Computed values

Formula & Case & Functional & Remark & O K-edge absorption onset at a cross section of 0.25 Mb [eV] & O K-edge XAS centroid (528–548 eV) [eV] & Photon energy of the 1st of 2 absorption maxima at the oxygen K edge [eV] & Energy position of oxygen K-edge XANES peak 2 of 2 [eV] \\
\hline
a-InGaZnO₄ obtained at a quenching rate of 270 K ps⁻¹ & O atom (neighbours Ga at 1.87 Å (which has 4 O), Zn at 2.06 Å (4 O), Ga at 2.18 Å (5 O), In at 2.23 Å (5 O)), undefected host, quenched structure no. 5, broadening width 1 eV, energies corrected to reproduce the experimental peak in ZnO & r2SCAN with half a core hole & such values missed their lab check; a learned potential made the glass & 532.27 & 538.61 & 535.0 & 539.5 \\